DFT results

Measurements on TiS2 (P-3m1) find a refractive index of 3.79 (at 589 nm, only one index listed) and an electronic permittivity of 13.7 (in the basal plane, infrared reflectivity). At the r2SCAN+rVV10 shifted to the HSE06 gap level, TiS$_2$ (space group R$\bar{3}$m, no. 166) shows a long-wavelength index of refraction of 3.68, a high-frequency dielectric constant ε$_∞$ of 13.5, a real refractive index (589 nm) of 4.24, a long-wavelength birefringence of 1.006, a Δn(589 nm) of 0.907 and an E$_{onset}$ (direct absorption, α = 1/μm) of 1.15 eV.
According to r2SCAN, ScMgNiRh (space group P4mm, no. 99) has a volume of 15.2 Å³ per atom.